Calculated properties

* CaNb₂N₂ (P6₃/mmc, No. 194): r²SCAN magnetic moment 0.0 μB per atom
* Ho(OH)₂Cl (P2₁/m, No. 11): optB86b-vdW (remark: 4f moments left out) magnetic moment 0.0 μB per atom
* ReCl4 (P-1): r2SCAN+rVV10 magnetic moment 0.0 μB per atom
* BaNiS₂ (Cmcm, No. 63): r²SCAN magnetic moment 0.0 μB per atom
* RbK2Cu3P2 (R-3m): r²SCAN magnetic moment 0.0 μB per atom
* LiPd₂F₅ (C222₁, No. 20): r²SCAN magnetic moment 0.0 μB per atom
* Rb₂Sb₃ (Fmmm, No. 69): r2SCAN+rVV10 magnetic moment 0.0 μB per atom
* Cs₂Au₂ICl₅ (Cmmm, No. 65): r2SCAN+rVV10 magnetic moment 0.0 μB per atom
* La₃BiO₂S₄ (P4/nmm, No. 129): r2SCANh magnetic moment 0.0 μB per atom
* YCdGa (P6₃mc, No. 186): r²SCAN magnetic moment 0.0 μB per atom
* ScCrO₂ (R3̄m, No. 166): r2SCAN+U magnetic moment 0.0 μB per atom
* KMgVO4 (Cc): r2SCAN+rVV10 magnetic moment 0.0 μB per atom